| compound | symmetry | functional | result |
|---|---|---|---|
| MgHfNi2 | P4/mmm | r²SCAN | unscreened free-carrier plasma energy ħω_p 5.82 eV; minimum principal-axis bare plasma energy ħω_p,min 5.72 eV; lowest plasmon energy ħω_pl 12.66 eV; quasi-static Q_LSPR (−ε1/ε2) at 633 nm 0.02; opaque-surface solar absorptance α_sol 41 %; light transmittance τv of a 10 nm layer 38 % |
| Sn5Ni5Zr4Sc | R3m | r²SCAN | spectral reflectance R(λ) at 450 nm 49 %; spectral reflectance R(λ) at 550 nm 45 %; spectral reflectance R(λ) at 633 nm 48 %; spectral reflectance R(λ) at 650 nm 49 % |
| Y8Te3Se3S | R-3m | r2SCAN+rVV10 | yttrium 4d density of states at the Fermi energy per eV per yttrium atom 0.53; tellurium 5s density of states at the Fermi energy per eV per tellurium atom 0.006; tellurium 5p density of states at the Fermi energy per eV per tellurium atom 0.045; selenium 4p density of states at the Fermi energy per eV per selenium atom 0.039; sulfur 3p density of states at the Fermi energy per eV per sulfur atom 0.032 |
| SnInScCl6 | P312 | r2SCAN+rVV10 shifted to the HSE06 gap | ordinary index no at 589 nm (E ⊥ c) 2.10; refractive index along the c axis at 589 nm 2.01 |
| Ag2Pd6La3 | Im-3m | r²SCAN | E_form -0.68 eV/atom |
| Au2Rb4SbP | Amm2 | r2SCAN+rVV10 | stiffness matrix element C44 2.9 GPa; stiffness matrix element C55 15.6 GPa; stiffness matrix element C66 4.6 GPa |
| PdRa4 | P2/m | r2SCAN+rVV10 | mean Bader effective charge QB of Ra 0.44 e; mean Bader effective charge QB of Pd -1.76 e |
| Zn2PtY | Cmcm | r²SCAN | average atomic basin volume of yttrium from Bader analysis 15.3 Å³; average atomic basin volume of platinum from Bader analysis 25.1 Å³; average atomic basin volume of zinc from Bader analysis 16.1 Å³ |